F diffusion in bulk hcp Ru was studied in r²SCAN (remark: this method missed its lab check), where its ΔE_sub of F relative to the most stable F state there equals 0.00 eV and its energy penalty for interstitial occupancy by F relative to its most stable state there equals 1.39 eV.